DFT results

wurtzite AlN with Ga on 33.3% of the cation sites, stress-free, one quasi-random Al32Ga16N48 cell, single domain | HSE06 (remark: not checked against measurements) | e33 piezoelectric coefficient: 1.21 C/m2 | e31 piezoelectric coefficient: -0.53 C/m2 | e15 piezoelectric coefficient: -0.33 C/m2 | substrate-clamped piezoelectric coefficient (e31,f): -0.85 C/m2
wurtzite GaN co-doped with Li (12.5% of cation sites) and Ta (12.5% of cation sites), stress-free, one quasi-random Ga36Li6Ta6N48 cell, single domain | HSE06 (remark: not checked against measurements; functionals disagree widely) | e33 piezoelectric coefficient: -0.37 C/m2
wurtzite GaN with Be on 8.33% of the cation sites and Si on 8.33% of the cation sites, stress-free, one quasi-random Ga40Be4Si4N48 cell, single domain | HSE06 (remark: not checked against measurements) | e33 piezoelectric coefficient: 0.61 C/m2 | e31 piezoelectric coefficient: -0.39 C/m2 | e15 piezoelectric coefficient: -0.24 C/m2 | substrate-clamped piezoelectric coefficient (e31,f): -0.53 C/m2
Fe-doped polar orthorhombic HfO2 (Pca2₁) with Fe on 12.5% of cation sites and charge-compensating vacancies on 3.12% of O sites, stress-free, one quasi-random Hf28Fe4O62 cell, single domain, axis 1 the long one and 3 along the polarization as counted from fluorite | HSE06 (remark: not checked against measurements) | e33 piezoelectric coefficient: -1.34 C/m2 | e31 piezoelectric coefficient: -1.85 C/m2 | e32 piezoelectric coefficient: -1.35 C/m2 | e15 piezoelectric coefficient: -0.23 C/m2 | e24 piezoelectric coefficient: 0.35 C/m2
cation-deficient wurtzite Zn0.67Mg0.33O with 6.25% of cation sites vacant to compensate La on 12.5% of cation sites, stress-free, one quasi-random Zn23Mg16La6O48 cell, single domain | r²SCAN (remark: not checked against measurements) | e33 piezoelectric coefficient: 1.36 C/m2 | e31 piezoelectric coefficient: -0.21 C/m2 | e15 piezoelectric coefficient: -0.33 C/m2 | substrate-clamped piezoelectric coefficient (e31,f): -0.87 C/m2
wurtzite ZnO, (0001) film at +1% biaxial strain, single domain | r2SCAN+rVV10 (remark: not checked against measurements) | e33 piezoelectric coefficient: 1.47 C/m2 | e31 piezoelectric coefficient: -0.60 C/m2 | e15 piezoelectric coefficient: -0.49 C/m2 | substrate-clamped piezoelectric coefficient (e31,f): -1.42 C/m2
polar orthorhombic (Pca21) HfO2 with Y on 6.25% of the cation sites and Nb on 6.25% of the cation sites, (001) film at -2% biaxial strain, one quasi-random Hf28Y2Nb2O64 cell, single domain, axis 1 the long one and 3 along the polarization as counted from fluorite | LDA (remark: not checked against measurements) | e33 piezoelectric coefficient: -0.95 C/m2 | e31 piezoelectric coefficient: -0.77 C/m2 | e32 piezoelectric coefficient: -1.44 C/m2 | e15 piezoelectric coefficient: 0.02 C/m2 | e24 piezoelectric coefficient: 0.91 C/m2
polar orthorhombic (Pca21) HfO2 with Pr on 12.5% of the cation sites and compensating vacancies on 3.12% of the O sites, stress-free, one quasi-random Hf28Pr4O62 cell, single domain, axis 1 the long one and 3 along the polarization as counted from fluorite | HSE06 (remark: not checked against measurements; the polar phase is strongly distorted) | e33 piezoelectric coefficient: -0.56 C/m2 | e31 piezoelectric coefficient: -0.71 C/m2 | e32 piezoelectric coefficient: -0.70 C/m2 | e15 piezoelectric coefficient: 0.07 C/m2 | e24 piezoelectric coefficient: 0.58 C/m2